- HoAsSe (Pnma), at 300 K: DFT (r2SCAN) median speed of the phonons responsible for heat conduction along the easiest heat-flow direction 1.6 km s⁻¹, median lifetime of phonons carrying heat along the best-conducting direction 9.6 ps
- Br1 I1 Rh2 Te2 (Cm), evaluated at temperature T = 300 K: r²SCAN+rVV10 median heat-carrier speed in the least thermally conductive direction 0.61 km s⁻¹, median τ of heat-carrying phonons along the direction of lowest κ 28 ps
- Ag2 F8 Zn1 (P21/c), evaluated at temperature T = 300 K: DFT (r2SCAN) median heat-carrier speed in the least thermally conductive direction 1.0 km s⁻¹, median τ of heat-carrying phonons along the direction of lowest κ 5.8 ps
- O6 Pt1 Sr1 W1 (P312), evaluated at temperature T = 300 K: DFT (r2SCAN) median heat-carrier speed in the least thermally conductive direction 1.3 km s⁻¹, median τ of heat-carrying phonons along the direction of lowest κ 10 ps
- CoFeS2 (Aem2), at 300 K: r²SCAN+rVV10 median speed of the phonons responsible for heat conduction along the easiest heat-flow direction 2.2 km s⁻¹, median lifetime of phonons carrying heat along the best-conducting direction 22 ps
- EuTiO3Cl (C2/m), at 600 K: DFT (r2SCAN) median speed of the phonons responsible for heat conduction along the easiest heat-flow direction 2.1 km s⁻¹, median lifetime of phonons carrying heat along the best-conducting direction 2.3 ps
- La2OSeF2 (P63/m), at 600 K: DFT (r2SCAN) median heat-carrier speed in the least thermally conductive direction 1.3 km s⁻¹, median τ of heat-carrying phonons along the direction of lowest κ 11 ps
- Cs2P2S6 (Immm), at 300 K: r²SCAN+rVV10 median speed of the phonons responsible for heat conduction along the easiest heat-flow direction 1.6 km s⁻¹, median lifetime of phonons carrying heat along the best-conducting direction 4.1 ps
- Cs2LiAl3F12 (R-3m), at 300 K: DFT (r2SCAN) median speed of the phonons responsible for heat conduction along the easiest heat-flow direction 1.9 km s⁻¹, median lifetime of phonons carrying heat along the best-conducting direction 1.1 ps
- Ag1 Al3 As2 Te2 (P-4m2), evaluated at temperature T = 300 K: r²SCAN+rVV10 median heat-carrier speed in the least thermally conductive direction 1.7 km s⁻¹, median τ of heat-carrying phonons along the direction of lowest κ 46 ps
- Ag1 As3 Cu4 O12 (C2/c), evaluated at temperature T = 300 K: DFT (r2SCAN) median heat-carrier speed in the least thermally conductive direction 1.4 km s⁻¹, median τ of heat-carrying phonons along the direction of lowest κ 9.3 ps
- Pt2 Se3 Tl1 (P-3m1), evaluated at temperature T = 300 K: DFT (r2SCAN) median speed of the phonons responsible for heat conduction along the easiest heat-flow direction 1.3 km s⁻¹, median lifetime of phonons carrying heat along the best-conducting direction 22 ps
- CdCl2-type NiI2 (R-3m), evaluated at temperature T = 300 K: r²SCAN+U+rVV10 median speed of the phonons responsible for heat conduction along the easiest heat-flow direction 1.5 km s⁻¹, median lifetime of phonons carrying heat along the best-conducting direction 11 ps
- GeAsP (C2), at 600 K: r²SCAN+rVV10 median heat-carrier speed in the least thermally conductive direction 1.1 km s⁻¹, median τ of heat-carrying phonons along the direction of lowest κ 32 ps
- Er1 Na1 S2 (R-3m), evaluated at temperature T = 300 K: DFT (r2SCAN) median speed of the phonons responsible for heat conduction along the easiest heat-flow direction 1.6 km s⁻¹, median lifetime of phonons carrying heat along the best-conducting direction 8.8 ps
- Ga1 Ge1 Se3 (P-31m), evaluated at temperature T = 300 K: r²SCAN+rVV10 median speed of the phonons responsible for heat conduction along the easiest heat-flow direction 2.2 km s⁻¹, median lifetime of phonons carrying heat along the best-conducting direction 7.6 ps